Computed values

DFT-r2SCAN gives LaMg2AuGe (space group I4mm) a number of electrons in occupied 4s states per Ge atom of 1.5, a barycentre of the filled part of the Ge 4s band referenced to the Fermi energy of -8.45 eV, a number of electrons in occupied 4p states per Ge atom of 3.7 and a barycentre of the filled part of the Ge 4p band referenced to the Fermi energy of -2.21 eV. DFT-HSE06 gives HfFeCoIn (space group F-43m) a calculated VBM–CBM gap of 0.0 eV. DFT-r2SCAN predicts that Mg6PdBi2 (space group P-62m) has a N_4d(E_F) of Pd in states/(eV·Pd atom) of 0.068, a N_6s(E_F) of Bi in states/(eV·Bi atom) of 0.011 and a N_6p(E_F) of Bi in states/(eV·Bi atom) of 0.82. r2SCAN+rVV10 predicts that W2TeS3 (space group P-6m2) has a number of electrons in occupied 5d states per W atom of 5.0, a centroid of the occupied W 5d PDOS (E_VBM = 0) of -4.26 eV, a number of electrons in occupied 5s states per Te atom of 1.8, a centroid of the occupied Te 5s PDOS (E_VBM = 0) of -11.71 eV, a number of electrons in occupied 5p states per Te atom of 4.0 and a centroid of the occupied Te 5p PDOS (E_VBM = 0) of -3.81 eV. DFT-r2SCAN gives ScCo2B2 (space group I4/mmm) a N_3d(E_F) of Sc in states/(eV·Sc atom) of 0.38, a N_3d(E_F) of Co in states/(eV·Co atom) of 0.48 and a N_2p(E_F) of B in states/(eV·B atom) of 0.16. DFT-r2SCAN gives Fe5RhIr6 (space group Cmmm) a Rh spin moment magnitude (with SOC) of 0.34 μ_B. DFT-r2SCAN gives PdPtGe2 (space group P2_1/m) (remark: metallic, and in good metals electrons carry most of the heat) a bulk modulus divided by modulus of rigidity of 2.43, a longitudinal sound velocity v_L of 4.45 km/s, a transverse wave speed c_T of 2.29 km/s, a mean sound speed of 2.57 km/s, a Debye temperature of 302 K and a κ_L,min of 0.78 W/(m K). DFT-r2SCAN gives Na2Cr2SbS6 (space group C2/m) an effective mass of electrons of 2.00 m_0. DFT-r2SCAN predicts that Sc6NiRh5 (space group Immm) has a d_NN(Sc–Ni) of 2.76 Å and a d_NN(Sc–Rh) of 2.76 Å. DFT-r2SCAN gives ScMnPd2 (space group P4/mmm) a max. atomic-sphere spin moment m_s of 4.07 μ_B. DFT-r2SCAN predicts that Ba2ReO5 (space group Pnma) has a number of electrons in occupied 5p states per Ba atom of 5.9, a centroid of the occupied Ba 5p PDOS (E_VBM = 0) of -13.16 eV, a number of electrons in occupied 5d states per Re atom of 4.0, a centroid of the occupied Re 5d PDOS (E_VBM = 0) of -6.36 eV, a number of electrons in occupied 2p states per O atom of 5.0 and a centroid of the occupied O 2p PDOS (E_VBM = 0) of -4.60 eV. DFT-r2SCAN predicts that Ba2GaNbO6 (space group Fm-3m) has a number of electrons in occupied 5p states per Ba atom of 5.9, a centroid of the occupied Ba 5p PDOS (E_VBM = 0) of -10.05 eV, a number of electrons in occupied 4s states per Ga atom of 0.5, a centroid of the occupied Ga 4s PDOS (E_VBM = 0) of -5.95 eV, a number of electrons in occupied 4p states per Ga atom of 0.8 and a centroid of the occupied Ga 4p PDOS (E_VBM = 0) of -3.72 eV.